Formula; Symmetry; Case; Method; Remark; Surface energy [J/m^2]
Co6 Ga1 Mn5; #71; (101)-oriented surface; r2SCAN; -; 2.27
yttrium monoaluminate; #185; (11-20)-oriented surface; r2SCAN+rVV10; -; 1.04
Mo4 V3 W4; #12; (310)-oriented surface; r2SCAN; -; 3.45
La3 O1 Y1; #221; (100)-oriented surface; r2SCAN+rVV10; -; 1.01
Cu1 Gd3 O6; #36; (221)-oriented surface; r2SCAN+U; may be polar; 0.94
As2 C3 Zr5; #166; (01-12)-oriented surface; r2SCAN; -; 1.50
Ga7 Mg6 O16; #220; (100)-oriented surface; r2SCAN; perhaps lowered by a distortion; 0.62
Al1 B31 N32; #44; (010)-oriented surface; r2SCAN+rVV10; -; 0.18